r2SCAN+rVV10 predicts that a (010) slab of ordered HgTe₀.₂₅S₀.₇₅ (No. 31) has a surface formation energy of 0.3 J m⁻².
DFT-r2SCAN gives the (100) surface of ZrWTc2 (Fm-3m) a surface formation energy of 3.0 J m⁻².
DFT-r2SCAN gives a (021) slab of Zr₃Co (No. 63) a surface formation energy of 1.9 J m⁻².
DFT-r2SCAN gives a (213̄0) slab of wurtzite BeO a surface formation energy of 1.6 J m⁻².
DFT-r2SCAN gives the (10-11) surface of TiTa2Fe8Al (P3m1) a surface formation energy of 2.6 J m⁻².
DFT-r2SCAN gives the (311) surface of Ni2AlO4 (Fd-3m) a surface formation energy of 1.6 J m⁻².
r2SCAN+rVV10 predicts that the (301) surface of Cs4InI5 (I4) (remark: perhaps lowered by a distortion) has a surface formation energy of 0.2 J m⁻².
DFT-PBEsol predicts that a (210) slab of Pd₄InSi (No. 62) has a surface formation energy of 1.5 J m⁻².